Within r2SCAN+D3(BJ), Sr4GeTeI2 (space group P2/m, no. 10) (-1.5% strain applied along the [100] axis) is found to have a computed direct band gap of 0.400 eV.

TaVW2 (space group P2/m, no. 10) was studied in r2SCAN, where its formation energy equals -0.04 eV/atom.

In the lab, MgSnO3 (phase not stated) shows an optical gap of 3.38 eV (film, direct allowed, spray-deposited from 1:1 Mg:Sn solution, annealed at 500 C, Tauc plot). ilmenite MgSnO3 was studied in B1WC, where its computed E_g equals 4.23 eV.

Within MACE-MPA-0+D3(BJ) (machine-learned potential), Te4O4SeS3 (space group Cm, no. 8) is found to have a V/N of 20.2 A^3/atom.

Within HSE06, Ag2Ga2S3Te (space group C2) (-3% biaxial strain in the (001) plane) is found to have a V/N of 23.1 A^3/atom.

Within r2SCAN+rVV10, Ba2CaPbS4 (space group P2/m, no. 10) (remark: doubtful) is found to have a directional harmonic mean hole mass ⟨1/m_h*⟩⁻¹ of 0.625 m_0.

Within PBEsol, Ag3Au3O4 (space group R-3m) (remark: without LO-TO splitting) is found to have an ω_max(Γ) of 599 cm^-1.

Gd3Sc3TeO12 (space group R3, no. 146) was studied in PBEsol, where its formation energy equals -3.12 eV/atom.